Relaxed structures from a DFT study of an O vacancy near the interface of amorphous HfO2 on amorphous Al2O3

They can include metastable forms and reference structures, such as a clean host or a free molecule. Learned potentials proposed many of the starting structures, and made any amorphous part.

A periodic cell (Al52Hf40O157), relaxed in r2SCAN:
249
Lattice="11 0 0 0 11 0 0 0 23.3476" pbc="T T T"
O 0.729 4.518 0.158
Hf 0.037 6.552 0.232
Hf 1.131 9.471 0.346
Hf 4.651 2.215 0.424
O 2.328 0.139 0.533
O 9.613 3.083 0.541
O 3.862 5.391 0.525
O 6.996 7.22 0.514
Hf 8.127 1.78 0.816
O 9.92 8.162 1.043
Hf 7.975 8.881 1.04
Hf 4.446 9.988 1.073
O 4.352 7.763 1.448
O 8.547 10.9 1.354
O 1.412 7.632 1.461
O 7.455 4.971 1.592
O 0.876 1.94 1.65
O 6.268 9.793 1.772
Hf 5.401 5.745 1.924
O 4.339 1.014 1.982
O 5.018 3.619 1.984
O 10.211 5.762 2.103
Hf 0.024 3.792 2.151
O 0.614 9.941 2.28
O 6.956 1.587 2.564
Hf 2.06 0.588 2.728
O 3.204 9.816 2.674
O 1.648 4.334 3.027
Hf 10.673 8.147 2.983
O 8.473 8.947 3.077
Hf 2.957 7.866 3.243
O 3.928 6.106 3.34
O 6.689 6.693 3.347
Hf 8.368 5.348 3.369
Hf 7.423 10.736 3.406
Hf 5.19 2.34 3.561
O 9.533 3.586 3.562
O 1.208 7.088 3.972
O 9.076 0.714 4.106
O 3.299 1.61 4.065
O 7.003 3.903 4.135
O 9.441 6.996 4.316
O 0.991 0.746 4.419
O 6.073 9.568 4.446
O 4.484 3.928 4.636
Hf 2.716 4.92 4.579
Hf 7.514 7.932 4.824
Hf 8.387 2.473 4.924
O 10.929 9.017 4.87
O 6.473 1.472 5.123
O 3.488 8.336 5.092
Hf 10.401 10.851 5.453
O 1.84 3.376 5.584
O 7.618 5.957 5.602
O 8.488 9.689 5.559
Hf 2.351 1.384 5.912
Hf 5.974 4.631 5.89
Hf 0.058 7.152 5.896
O 1.791 5.948 6.132
Hf 4.81 9.389 6.109
O 4.144 0.353 6.207
O 10.038 1.925 6.176
O 10.339 5.212 6.206
O 7.855 3.484 6.599
O 6.565 8.299 6.608
O 1.289 10.866 6.703
O 4.934 3.232 7.025
Hf 0.815 4.145 7.163
Hf 5.737 1.375 7.336
Hf 8.591 5.287 7.412
O 1.106 8.136 7.35
Hf 7.827 9.728 7.482
O 9.911 10.485 7.495
O 7.772 0.828 7.56
O 9.421 7.31 7.559
O 1.616 2.316 7.813
O 6.514 5.261 7.85
Hf 2.815 6.957 7.783
O 3.798 8.742 7.914
O 5.842 10.341 7.852
Hf 9.538 1.647 8.141
O 10.076 3.739 8.308
Hf 0.713 9.904 8.358
O 1.481 5.489 8.51
O 3.998 1 8.774
Hf 5.096 4.264 8.832
O 6.154 2.436 9.07
O 10.998 0.764 9.394
O 8.636 5.585 9.44
O 4.139 6.057 9.368
O 8.402 9.275 9.36
Hf 4.333 10.055 9.458
O 3.226 3.648 9.643
Hf 2.28 1.775 9.666
O 2.194 10.437 9.705
Hf 9.484 7.453 9.761
O 0.074 8.704 9.921
O 8.95 2.219 10.006
O 2.331 7.41 10.072
O 5.799 8.533 10.06
Hf 2.184 5.309 10.388
O 0.844 3.747 10.521
Hf 9.641 4.094 10.49
O 5.849 10.988 10.584
Hf 5.608 1.939 10.936
O 5.602 4.071 10.899
O 10.646 6.087 10.957
Hf 4.518 7.287 10.969
Hf 7.305 9.638 11.046
Hf 10.203 0.893 11.325
O 3.707 1.625 11.311
O 3.672 9.118 11.321
O 8.457 7.873 11.445
Hf 1.569 8.969 11.407
O 1.295 1.462 11.617
O 8.267 0.33 11.771
O 8.27 4.491 11.993
O 10.195 2.768 12.141
Al 6.542 4.841 12.107
O 3.257 5.963 12.064
O 6.175 6.575 12.055
O 10.978 10.139 12.114
Al 0.9 3.2 12.234
O 6.487 2.11 12.746
Al 10.787 6.318 12.72
Al 2.745 1.238 12.77
O 1.151 7.501 12.849
Al 7.566 7.37 12.953
O 6.955 9.119 12.999
O 0.719 4.828 13.061
O 2.13 10.467 13.229
Al 8.123 1.348 13.343
O 2.251 2.934 13.389
O 9.12 6.35 13.542
O 4.253 0.656 13.67
O 9.835 0.759 13.683
Al 2.75 6.619 13.659
O 6.625 4.628 13.874
Al 0.338 10.683 13.879
Al 8.415 4.567 13.968
O 3.569 8.201 13.988
Al 5.638 1.545 14.221
O 8.646 2.832 14.296
Al 3.594 10.024 14.263
O 7.04 0.478 14.547
O 4.386 5.87 14.501
Al 1.545 4.108 14.684
O 6.779 7.328 14.734
Al 6.861 9.707 14.67
O 0.878 1.213 14.883
Al 10.235 2.138 14.907
Al 4.922 7.537 15.019
Al 5.407 4.618 15.132
O 1.952 5.855 15.101
O 10.83 9.649 15.22
O 10.844 3.845 15.319
O 5.194 9.507 15.282
O 5.232 2.817 15.393
O 8.241 9.181 15.642
O 8.434 5.218 15.79
O 3.062 10.796 15.786
Al 8.218 7.306 15.89
Al 2.192 1.341 16.049
O 2.398 3.202 16.004
O 9.991 7.087 16.21
O 9.663 1.228 16.319
Al 10.25 5.197 16.44
Al 9.333 10.427 16.355
Al 0.062 8.463 16.51
O 4.313 7.361 16.681
Al 2.267 6.265 16.836
O 5.849 4.894 16.884
Al 4.344 10.302 17.003
Al 5.504 2.406 17.163
O 1.629 7.932 17.171
O 5.297 0.731 17.304
Al 7.637 4.671 17.326
O 7.249 2.856 17.368
O 0.711 5.526 17.389
O 7.366 7.151 17.479
Al 8.525 1.669 17.558
O 10.348 9.7 17.638
O 8.021 10.993 17.603
O 2.451 1.545 17.76
Al 2.516 3.388 17.796
Al 5.622 7.619 17.812
O 9.568 4.373 17.926
O 3.176 5.182 17.92
O 5.534 9.34 18.02
O 2.972 10.075 18.224
O 4.383 3.157 18.397
Al 4.886 4.973 18.45
Al 2.123 8.666 18.707
Al 6.883 10.252 18.683
O 1.137 3.557 18.96
O 9.153 2.043 19.133
Al 0.123 5.069 19.061
O 7.606 5.124 19.073
O 5.312 6.579 19.167
Al 8.031 6.964 19.249
Al 10.67 10.374 19.248
Al 2.654 0.514 19.266
O 9.761 6.842 19.478
O 7.683 8.856 19.468
O 0.83 0.632 19.565
Al 8.794 3.825 19.58
O 0.668 8.985 19.674
O 3.028 7.913 19.995
O 6.683 0.425 20.074
O 1.104 6.222 20.065
Al 0.951 2.312 20.2
O 2.71 2.01 20.292
O 5.312 4.422 20.252
Al 3.939 3.219 20.411
O 9.424 10.77 20.401
Al 8.253 1.265 20.513
Al 0.005 7.558 20.458
O 10.223 4.226 20.559
O 3.713 10.648 20.579
O 7.789 3.012 20.817
Al 5.761 6.063 20.944
Al 2.682 6.309 20.851
O 7.285 6.975 20.959
Al 5.259 0.282 21.245
O 2.961 4.538 21.189
Al 7.238 8.709 21.167
Al 3.953 8.905 21.168
O 5.028 2.221 21.424
O 5.65 9.368 21.45
Al 6.362 3.445 21.645
O 4.375 6.949 21.711
O 0.43 2.415 21.913
O 0.11 8.079 22.162
Al 9.485 10.624 22.162
O 8.448 1.03 22.292
O 6.426 5.057 22.349
Al 10.331 3.863 22.369
O 8.354 9.285 22.394
O 2.016 6.397 22.571
O 9.42 5.524 22.753
O 3.139 8.903 22.862
O 0.05 10.933 22.856
O 5.087 0.322 23.023
Al 2.515 4.551 22.967
Al 1.279 1.533 23.271
O 6.58 2.683 23.3
O 2.783 2.775 23.258
Al 7.743 5.712 23.319
Al 3.517 7.103 23.339

A periodic cell (Al52Hf40O157, charge +2), relaxed in HSE06:
249
Lattice="11 0 0 0 11 0 0 0 23.3476" pbc="T T T"
O 0.752 4.473 0.106
Hf 0.076 6.499 0.189
Hf 1.153 9.422 0.314
Hf 4.648 2.201 0.398
O 2.368 0.101 0.522
O 9.644 3.053 0.498
O 3.879 5.357 0.484
O 7.066 7.191 0.489
Hf 8.142 1.806 0.791
Hf 8.061 8.803 1.038
Hf 4.442 9.959 0.987
O 9.992 8.098 1.114
O 1.491 7.577 1.422
O 4.401 7.732 1.385
O 8.524 10.912 1.373
O 7.531 4.939 1.515
O 0.882 1.853 1.616
O 6.272 9.718 1.674
Hf 5.466 5.711 1.83
O 4.414 1.016 1.984
O 5.046 3.625 1.979
Hf 0.079 3.72 2.083
O 10.322 5.706 2.085
O 0.713 9.859 2.261
Hf 2.087 0.529 2.691
O 7.055 1.674 2.73
O 3.3 9.808 2.656
O 1.733 4.237 2.897
Hf 10.922 7.956 2.989
O 8.382 8.932 3.109
Hf 3.135 7.832 3.201
Hf 7.363 10.7 3.189
Hf 8.44 5.335 3.274
O 4.049 6.059 3.282
O 6.756 6.639 3.282
O 9.593 3.494 3.507
Hf 5.127 2.409 3.567
O 1.497 6.888 3.931
O 3.264 1.66 4.037
O 7.15 3.952 4.088
O 9.483 6.963 4.22
O 8.834 0.456 4.403
O 0.983 0.733 4.388
Hf 2.663 4.981 4.448
O 6.217 9.784 4.57
O 4.5 4.036 4.689
Hf 8.43 2.412 4.845
Hf 7.431 7.902 4.777
O 0.102 9.001 4.755
O 3.743 8.284 5.025
O 6.271 2.022 5.371
Hf 10.496 10.822 5.445
O 1.704 3.454 5.479
O 7.638 5.97 5.647
Hf 2.291 1.489 5.881
Hf 6.181 4.309 5.888
O 8.853 9.004 5.854
O 10.069 1.897 6.094
Hf 10.403 7.538 6.1
O 4.095 0.448 6.221
Hf 4.787 9.479 6.154
O 10.443 5.51 6.339
O 2.449 5.756 6.413
O 8.013 3.471 6.583
O 6.472 8.348 6.582
O 1.262 10.936 6.728
O 4.793 3.329 7.169
Hf 0.889 4.27 7.159
Hf 5.626 1.42 7.408
O 0.904 8.202 7.359
O 7.712 0.824 7.464
Hf 8.601 5.28 7.486
Hf 7.801 9.713 7.529
O 9.863 10.558 7.475
O 1.665 2.431 7.782
O 6.471 5.214 7.765
O 9.219 7.341 7.78
Hf 2.549 7.135 7.914
O 3.682 8.839 7.888
O 5.794 10.379 7.898
Hf 9.467 1.714 8.056
O 10.08 3.789 8.249
Hf 0.65 10.049 8.442
O 1.293 5.615 8.61
O 3.956 1.047 8.821
Hf 5.096 4.295 8.93
O 6.138 2.467 9.129
O 4.105 6.127 9.269
O 10.971 0.857 9.353
O 8.335 9.351 9.396
O 8.572 5.571 9.496
Hf 4.281 10.099 9.492
Hf 2.245 1.868 9.689
O 3.183 3.753 9.654
O 2.152 10.502 9.752
Hf 9.44 7.47 9.881
O 0.014 8.774 9.937
O 8.935 2.254 9.957
O 2.255 7.469 10.049
O 5.757 8.581 10.052
Hf 2.091 5.351 10.427
O 0.819 3.748 10.526
Hf 9.608 4.095 10.513
O 5.764 0.017 10.647
Hf 4.503 7.304 10.941
Hf 5.574 1.963 11.005
O 5.568 4.105 10.95
O 10.611 6.114 10.994
Hf 7.238 9.691 11.095
Hf 10.158 0.927 11.329
O 3.654 1.718 11.325
O 3.635 9.113 11.313
O 8.408 7.936 11.499
Hf 1.528 9.014 11.459
O 1.252 1.485 11.616
O 8.213 0.389 11.771
O 8.246 4.501 12.008
O 3.227 6.029 12.035
O 6.153 6.61 12.04
O 10.156 2.793 12.129
Al 6.532 4.878 12.139
O 10.941 10.18 12.122
Al 0.863 3.21 12.251
Al 2.705 1.265 12.782
O 6.447 2.144 12.792
Al 10.763 6.334 12.764
O 1.118 7.525 12.854
O 0.717 4.851 13.038
Al 7.518 7.401 12.999
O 6.899 9.151 13.026
O 2.099 10.483 13.215
Al 8.086 1.382 13.373
O 2.206 2.943 13.4
O 9.093 6.367 13.551
O 4.219 0.678 13.662
O 9.811 0.799 13.662
Al 2.752 6.636 13.671
O 6.615 4.679 13.891
Al 0.302 10.717 13.893
Al 8.398 4.592 13.994
O 3.543 8.226 13.998
Al 5.597 1.555 14.264
O 8.625 2.857 14.306
Al 3.564 10.043 14.267
O 4.372 5.904 14.489
O 7.011 0.498 14.561
Al 1.525 4.114 14.696
O 6.762 7.352 14.748
Al 6.836 9.732 14.702
O 0.847 1.225 14.89
Al 10.208 2.156 14.919
Al 4.9 7.57 15.033
Al 5.39 4.656 15.141
O 1.94 5.857 15.093
O 10.8 9.666 15.215
O 10.818 3.868 15.298
O 5.165 9.528 15.288
O 5.202 2.864 15.387
O 8.223 9.192 15.648
O 8.42 5.238 15.802
O 3.03 10.802 15.78
Al 8.209 7.319 15.906
O 2.369 3.201 16.006
Al 2.169 1.344 16.054
O 9.983 7.097 16.201
O 9.621 1.229 16.308
Al 10.228 5.208 16.443
Al 9.322 10.429 16.362
Al 0.052 8.474 16.5
O 4.333 7.378 16.693
Al 2.232 6.258 16.834
O 5.842 4.906 16.888
Al 4.345 10.313 16.986
Al 5.485 2.435 17.147
O 5.266 0.765 17.219
O 1.617 7.93 17.158
Al 7.628 4.675 17.334
O 7.229 2.865 17.366
O 0.692 5.519 17.384
O 7.372 7.157 17.497
Al 8.489 1.663 17.553
O 10.348 9.704 17.633
O 8.016 10.981 17.618
O 2.447 1.546 17.758
Al 2.512 3.388 17.79
Al 5.634 7.639 17.823
O 9.556 4.369 17.92
O 3.167 5.191 17.905
O 5.551 9.366 18.022
O 2.981 10.066 18.209
O 4.369 3.172 18.396
Al 4.875 4.992 18.438
Al 2.124 8.662 18.689
Al 6.916 10.22 18.713
O 1.146 3.553 18.956
O 9.124 2.038 19.123
Al 0.119 5.054 19.056
O 7.608 5.117 19.083
Al 2.663 0.5 19.248
O 5.324 6.583 19.171
Al 10.68 10.369 19.238
Al 8.036 6.945 19.264
O 9.761 6.826 19.492
O 7.683 8.826 19.506
O 0.843 0.617 19.554
Al 8.794 3.812 19.569
O 0.67 8.976 19.665
O 3.028 7.898 19.973
O 6.695 0.409 20.084
O 1.104 6.208 20.054
Al 0.976 2.293 20.175
O 5.331 4.411 20.238
O 2.731 1.986 20.28
Al 3.955 3.205 20.373
Al 0.015 7.546 20.444
O 9.433 10.771 20.391
Al 8.26 1.261 20.513
O 10.234 4.198 20.536
O 3.734 10.621 20.56
O 7.817 3.009 20.847
Al 2.69 6.289 20.815
Al 5.764 6.048 20.929
O 7.3 6.945 20.995
Al 3.97 8.877 21.136
Al 5.265 0.267 21.226
O 2.978 4.52 21.153
Al 7.247 8.683 21.203
O 5.036 2.219 21.415
O 5.659 9.35 21.48
Al 6.362 3.438 21.623
O 4.376 6.937 21.686
O 0.444 2.373 21.884
Al 9.512 10.617 22.139
O 0.122 8.056 22.163
O 8.47 1.015 22.302
Al 10.359 3.824 22.321
O 6.407 5.038 22.356
O 8.398 9.268 22.409
O 2.025 6.362 22.539
O 9.462 5.496 22.719
O 3.142 8.875 22.837
Al 2.534 4.517 22.922
O 0.073 10.902 22.853
O 5.088 0.331 23
Al 1.293 1.484 23.232
O 2.784 2.742 23.238
Al 7.782 5.695 23.234
O 6.58 2.666 23.305
Al 3.515 7.066 23.309

A periodic cell (Al52Hf40O157, charge +2), relaxed in HSE06:
249
Lattice="11 0 0 0 11 0 0 0 23.3476" pbc="T T T"
O 0.74 4.497 0.104
Hf 0.043 6.528 0.208
Hf 4.671 2.287 0.444
Hf 1.17 9.489 0.357
O 2.4 0.146 0.489
O 9.666 3.057 0.505
O 3.842 5.391 0.482
O 7.035 7.214 0.622
Hf 8.14 1.831 0.786
Hf 4.473 9.982 0.909
Hf 8.022 8.902 1.071
O 9.93 8.103 1.172
O 4.394 7.766 1.327
O 1.48 7.607 1.409
O 8.503 10.959 1.448
O 7.534 4.963 1.543
O 0.949 1.866 1.647
Hf 5.434 5.774 1.791
O 6.242 9.797 1.763
O 4.371 1.119 2.006
O 5.081 3.737 2.006
Hf 0.073 3.698 2.086
O 10.284 5.641 2.065
O 0.768 9.864 2.331
O 3.336 9.864 2.541
O 7.05 1.77 2.643
Hf 2.316 0.675 2.716
O 1.732 4.265 2.865
Hf 10.874 8.059 3.028
Hf 2.992 7.903 3.076
O 8.302 9.009 3.124
Hf 8.508 5.265 3.267
O 4.003 6.196 3.295
Hf 7.33 10.852 3.303
O 9.561 3.475 3.525
O 6.662 6.399 3.478
Hf 5.271 2.603 3.685
O 1.385 6.918 3.904
O 3.454 1.826 4.123
O 9.422 7.003 4.108
O 7.108 3.981 4.319
O 8.916 0.479 4.426
O 1.257 0.803 4.425
Hf 2.607 5.042 4.422
Hf 7.4 7.95 4.64
O 4.518 4.233 4.738
O 6.28 9.71 4.693
O 10.826 9.053 4.842
O 3.289 8.607 4.88
Hf 8.401 2.433 4.995
O 6.421 1.592 5.19
Hf 10.733 0.012 5.396
O 1.77 3.481 5.478
Hf 5.994 5.423 5.511
O 7.949 6.029 5.709
O 5.676 7.417 5.788
Hf 2.553 1.598 6.035
Hf 4.668 9.283 6.019
O 4.144 0.262 6.122
O 10.211 1.937 6.077
Hf 10.247 7.453 6.117
O 8.507 8.706 6.108
O 10.454 5.433 6.289
O 2.478 5.779 6.395
O 8.211 3.252 6.816
O 1.381 10.997 6.793
O 4.369 2.868 7.057
Hf 0.894 4.249 7.135
Hf 5.624 1.265 7.219
O 0.841 8.162 7.306
O 9.915 10.548 7.351
O 7.755 0.846 7.518
O 6.294 5.041 7.457
Hf 8.575 5.133 7.507
Hf 7.937 9.861 7.63
O 5.907 10.12 7.673
O 1.626 2.434 7.814
O 3.703 8.734 7.849
Hf 2.469 7.112 7.904
O 9.315 7.164 7.895
Hf 9.486 1.83 8.02
O 10.158 3.827 8.333
Hf 0.635 10 8.392
O 1.302 5.555 8.607
O 3.91 0.83 8.711
Hf 4.958 4.053 8.667
O 6.055 2.372 8.955
O 4.098 5.958 9.234
O 10.996 0.808 9.334
O 8.436 9.378 9.446
O 8.445 5.458 9.509
Hf 4.296 9.968 9.453
Hf 2.242 1.698 9.643
O 3.184 3.588 9.623
O 2.144 10.381 9.747
O 8.937 2.221 9.946
Hf 9.448 7.388 9.916
O 0.038 8.691 9.926
O 2.296 7.384 10.029
O 5.802 8.486 10.007
Hf 2.196 5.24 10.37
Hf 9.61 4.068 10.535
O 5.834 10.968 10.463
O 0.826 3.765 10.565
O 5.611 4.02 10.786
Hf 5.608 1.915 10.904
Hf 4.539 7.185 10.87
O 10.527 6.059 11.03
Hf 7.243 9.643 11.102
Hf 10.17 0.87 11.297
O 3.703 1.587 11.257
O 3.677 9.018 11.266
Hf 1.544 8.952 11.426
O 8.36 7.886 11.497
O 1.279 1.444 11.58
O 8.219 0.34 11.764
O 8.243 4.437 12.026
O 3.24 5.963 12.018
O 6.141 6.516 12.013
O 10.168 2.72 12.115
Al 6.515 4.773 12.062
O 10.961 10.137 12.105
Al 0.872 3.169 12.246
Al 2.734 1.222 12.739
O 6.447 2.109 12.72
Al 10.753 6.28 12.787
O 1.122 7.461 12.829
Al 7.479 7.335 12.99
O 6.853 9.104 13.018
O 0.671 4.785 13.087
O 2.114 10.454 13.205
Al 8.101 1.352 13.346
O 2.231 2.903 13.374
O 4.238 0.644 13.632
O 9.067 6.331 13.556
Al 2.754 6.606 13.649
O 9.81 0.753 13.664
O 6.576 4.613 13.846
Al 0.31 10.686 13.882
Al 8.363 4.556 13.978
O 3.533 8.203 13.997
Al 5.604 1.55 14.208
O 8.621 2.823 14.292
Al 3.572 10.023 14.265
O 7.002 0.482 14.527
O 4.363 5.874 14.482
Al 1.51 4.093 14.688
O 6.743 7.306 14.741
Al 6.822 9.717 14.684
O 0.846 1.204 14.884
Al 10.204 2.126 14.915
Al 4.886 7.54 15.026
Al 5.38 4.62 15.126
O 1.935 5.841 15.081
O 10.799 9.641 15.21
O 10.816 3.824 15.334
O 5.161 9.508 15.292
O 5.21 2.813 15.391
O 8.208 9.176 15.633
O 8.405 5.206 15.798
O 3.06 10.826 15.772
Al 8.196 7.298 15.891
Al 2.17 1.351 16.04
O 2.381 3.2 15.993
O 9.968 7.077 16.196
O 9.62 1.211 16.312
Al 10.223 5.188 16.44
Al 9.307 10.413 16.358
Al 0.037 8.454 16.497
O 4.306 7.344 16.684
Al 2.243 6.258 16.819
O 5.831 4.89 16.877
Al 4.329 10.319 16.999
Al 5.492 2.412 17.162
O 1.605 7.925 17.154
O 5.294 0.736 17.339
Al 7.615 4.679 17.339
O 7.232 2.862 17.375
O 0.696 5.514 17.372
O 7.354 7.154 17.485
Al 8.492 1.658 17.558
O 10.336 9.692 17.63
O 8.003 10.979 17.614
O 2.455 1.553 17.747
Al 2.514 3.392 17.782
Al 5.614 7.628 17.805
O 9.559 4.387 17.94
O 3.161 5.187 17.908
O 5.505 9.344 18.016
O 2.949 10.074 18.205
O 4.375 3.175 18.403
Al 4.873 4.991 18.434
Al 2.099 8.665 18.683
Al 6.842 10.266 18.684
O 1.148 3.55 18.954
Al 0.128 5.047 19.043
O 9.117 2.045 19.131
O 7.598 5.133 19.089
Al 2.66 0.513 19.241
O 5.319 6.586 19.164
Al 10.673 10.375 19.229
Al 7.998 6.979 19.27
O 0.836 0.628 19.549
O 9.714 6.891 19.518
O 7.6 8.86 19.498
Al 8.791 3.829 19.578
O 0.663 8.989 19.679
O 1.076 6.234 20.037
O 3.022 7.914 19.959
O 6.681 0.421 20.1
Al 0.976 2.299 20.182
O 2.73 1.995 20.282
O 5.327 4.434 20.253
Al 3.948 3.223 20.377
O 9.429 10.769 20.389
Al 8.25 1.27 20.521
O 10.237 4.213 20.542
Al 10.985 7.569 20.463
O 3.752 10.645 20.549
Al 2.665 6.308 20.794
O 7.815 3.027 20.857
Al 5.747 6.076 20.931
O 7.271 6.99 21.02
O 2.959 4.542 21.14
Al 3.955 8.904 21.124
Al 5.255 0.328 21.247
Al 7.214 8.734 21.204
O 5.036 2.256 21.419
Al 6.361 3.48 21.627
O 5.628 9.38 21.576
O 4.354 6.957 21.673
O 0.456 2.388 21.895
Al 9.517 10.617 22.131
O 0.078 8.083 22.189
O 8.466 1.011 22.305
Al 10.36 3.845 22.326
O 6.389 5.088 22.383
O 8.367 9.296 22.429
O 1.994 6.386 22.518
O 9.438 5.522 22.727
O 3.107 8.901 22.808
Al 2.51 4.547 22.909
O 0.053 10.921 22.893
O 5.14 0.421 23.024
Al 1.325 1.525 23.248
O 2.802 2.788 23.246
O 6.595 2.727 23.301
Al 7.768 5.743 23.268
Al 3.482 7.096 23.274

A periodic cell (Al52Hf40O157, charge +1, net moment 1 μB), relaxed in HSE06:
249
Lattice="11 0 0 0 11 0 0 0 23.3476" pbc="T T T"
Al 3.297 7.156 0.01
O 0.733 4.509 0.135
Hf 0.037 6.546 0.228
Hf 1.184 9.496 0.331
Hf 4.681 2.309 0.439
O 2.404 0.167 0.526
O 9.655 3.063 0.499
O 3.754 5.449 0.516
O 7.102 7.254 0.628
Hf 8.143 1.83 0.798
Hf 4.506 9.993 0.949
Hf 8.053 8.937 1.084
O 1.721 7.599 1.169
O 10.036 8.21 1.154
O 4.405 7.828 1.32
O 8.561 10.976 1.485
O 7.466 4.979 1.578
O 0.966 1.917 1.672
Hf 5.356 5.829 1.822
O 6.298 9.818 1.799
O 4.383 1.166 2.006
O 5.048 3.77 1.981
O 10.169 5.621 2.014
Hf 0.017 3.733 2.103
O 0.887 9.831 2.354
O 7.039 1.758 2.627
O 3.431 9.936 2.628
Hf 2.348 0.721 2.743
O 1.619 4.365 2.973
Hf 2.892 8.004 3.053
Hf 10.667 8.308 3.134
O 8.43 9.016 3.164
Hf 8.438 5.266 3.31
O 3.877 6.269 3.283
Hf 7.364 10.879 3.363
O 9.502 3.47 3.518
O 6.603 6.443 3.493
Hf 5.273 2.647 3.674
O 1.186 7.137 3.718
O 3.477 1.835 4.14
O 9.432 6.96 4.175
O 7.037 3.962 4.342
O 1.267 0.84 4.439
O 8.949 0.531 4.475
Hf 2.529 5.139 4.479
O 4.454 4.277 4.668
Hf 7.479 7.919 4.733
O 6.359 9.707 4.739
O 3.249 8.524 4.931
Hf 8.375 2.472 5.037
O 10.779 9.129 4.971
O 6.436 1.549 5.15
Hf 10.768 0.093 5.476
O 1.895 3.52 5.545
Hf 5.847 5.477 5.567
O 7.824 5.989 5.693
O 5.726 7.481 5.84
Hf 4.661 9.252 6.023
O 4.163 0.234 6.096
Hf 2.625 1.618 6.082
O 10.261 2.044 6.149
O 10.18 5.14 6.142
O 1.523 6.089 6.089
Hf 10.597 7.199 6.084
O 8.562 8.588 6.235
O 1.4 0.023 6.825
O 8.141 3.202 6.877
O 4.355 2.815 7.004
Hf 0.718 4.143 7.049
Hf 5.635 1.228 7.204
O 0.92 8.237 7.352
O 9.897 10.633 7.406
O 7.726 0.837 7.494
O 6.29 5.023 7.483
Hf 8.498 5.118 7.477
Hf 7.934 9.844 7.585
O 5.895 10.101 7.679
O 1.628 2.423 7.828
O 9.627 6.942 7.846
Hf 2.5 7.037 7.801
O 3.729 8.686 7.855
Hf 9.429 1.812 8.064
O 10.096 3.815 8.397
O 1.533 5.334 8.438
Hf 0.632 9.993 8.399
Hf 4.917 4.043 8.631
O 3.899 0.79 8.685
O 6.019 2.361 8.928
O 4.137 5.923 9.301
O 0.004 0.83 9.369
O 8.399 9.243 9.371
Hf 4.306 9.93 9.44
O 8.404 5.487 9.513
Hf 2.24 1.67 9.631
O 3.216 3.523 9.683
O 2.139 10.357 9.751
O 2.189 7.307 9.909
Hf 9.444 7.341 9.865
O 10.997 8.708 9.931
O 8.892 2.195 9.982
O 5.814 8.466 10.026
Hf 2.217 5.221 10.326
O 5.864 10.947 10.439
Hf 9.598 4.062 10.523
O 0.814 3.787 10.562
O 5.632 3.998 10.786
Hf 5.604 1.899 10.877
Hf 4.59 7.133 10.885
O 10.529 6.048 11.008
Hf 7.27 9.61 11.079
O 3.64 8.931 11.215
Hf 10.197 0.864 11.307
O 3.719 1.508 11.254
Hf 1.521 8.906 11.375
O 8.394 7.871 11.496
O 1.292 1.453 11.587
O 8.253 0.29 11.762
O 8.259 4.43 12.038
O 3.228 5.976 12.004
O 6.173 6.489 12.025
O 10.177 2.719 12.11
Al 6.533 4.741 12.062
O 10.99 10.129 12.111
Al 0.882 3.177 12.235
Al 2.745 1.212 12.739
O 6.466 2.084 12.697
Al 10.755 6.268 12.768
O 1.119 7.45 12.82
Al 7.511 7.323 12.983
O 6.857 9.086 13.001
O 0.668 4.781 13.095
O 2.132 10.457 13.215
Al 8.118 1.332 13.331
O 2.243 2.906 13.369
O 4.25 0.645 13.648
O 9.082 6.32 13.558
Al 2.751 6.611 13.635
O 9.83 0.745 13.666
O 6.587 4.591 13.85
Al 0.336 10.675 13.882
Al 8.376 4.541 13.976
O 3.541 8.2 13.995
Al 5.626 1.547 14.196
O 8.63 2.807 14.289
Al 3.581 10.022 14.269
O 7.018 0.469 14.517
O 4.378 5.872 14.473
Al 1.519 4.09 14.683
O 6.759 7.303 14.739
Al 6.832 9.703 14.668
O 0.859 1.198 14.893
Al 10.216 2.115 14.913
Al 4.895 7.536 15.021
Al 5.389 4.615 15.124
O 1.952 5.838 15.073
O 10.812 9.636 15.211
O 10.824 3.814 15.333
O 5.175 9.499 15.289
O 5.224 2.806 15.386
O 8.218 9.175 15.628
O 8.417 5.197 15.798
O 3.071 10.819 15.779
Al 8.199 7.301 15.9
Al 2.187 1.348 16.042
O 2.394 3.197 15.991
O 9.97 7.075 16.207
O 9.63 1.207 16.316
Al 10.234 5.181 16.434
Al 9.315 10.411 16.356
Al 0.045 8.451 16.501
O 4.31 7.341 16.68
Al 2.263 6.255 16.812
O 5.842 4.885 16.876
Al 4.338 10.319 17.005
Al 5.503 2.41 17.158
O 1.613 7.919 17.151
O 5.303 0.735 17.337
Al 7.625 4.666 17.332
O 0.716 5.497 17.349
O 7.244 2.855 17.362
O 7.35 7.164 17.489
Al 8.502 1.653 17.562
O 10.347 9.696 17.631
O 8.012 10.975 17.616
O 2.481 1.553 17.748
Al 2.532 3.391 17.781
Al 5.609 7.629 17.812
O 9.582 4.384 17.94
O 3.182 5.179 17.899
O 5.514 9.346 18.02
O 2.952 10.075 18.202
O 4.401 3.174 18.412
Al 4.894 4.989 18.445
Al 2.106 8.662 18.683
Al 6.854 10.265 18.694
O 1.165 3.542 18.951
Al 0.151 5.038 19.024
O 9.114 2.055 19.135
O 7.608 5.127 19.073
Al 2.68 0.511 19.247
O 5.314 6.589 19.174
Al 10.687 10.38 19.233
Al 7.991 6.976 19.276
O 9.707 6.895 19.52
O 7.616 8.866 19.509
O 0.852 0.634 19.553
Al 8.809 3.841 19.583
O 0.671 8.992 19.676
O 3.045 7.924 19.945
O 1.103 6.255 19.961
O 6.692 0.433 20.099
Al 1 2.304 20.196
O 2.751 1.994 20.286
O 5.348 4.445 20.268
Al 3.971 3.222 20.38
O 9.442 10.786 20.39
Al 8.255 1.283 20.53
O 10.259 4.227 20.54
Al 10.995 7.56 20.451
O 3.777 10.648 20.539
Al 2.677 6.314 20.774
O 7.839 3.048 20.875
Al 5.71 6.1 20.978
O 7.25 6.99 21.012
O 2.977 4.54 21.119
Al 3.969 8.896 21.139
Al 7.228 8.73 21.215
Al 5.272 0.322 21.257
O 5.059 2.261 21.424
Al 6.377 3.503 21.638
O 5.646 9.386 21.572
O 4.309 6.976 21.713
O 0.472 2.41 21.906
Al 9.53 10.628 22.131
O 0.062 8.083 22.168
O 8.46 1.007 22.312
Al 10.362 3.866 22.334
O 6.374 5.108 22.413
O 1.927 6.347 22.427
O 8.376 9.311 22.44
O 9.429 5.534 22.723
O 3.1 8.969 22.779
Al 2.495 4.569 22.889
O 0.059 10.946 22.896
O 5.159 0.42 23.037
O 2.811 2.81 23.237
Al 1.339 1.556 23.277
O 6.609 2.741 23.305
Al 7.763 5.736 23.318
